First-principles data

| compound | symmetry | system | method | remark | substitution energy [eV] |
|---|---|---|---|---|---|
| YFeC | No. 131 | Sr substitutional on Y, 1 in every 8 substituted | HSE | doubtful | 2.11 |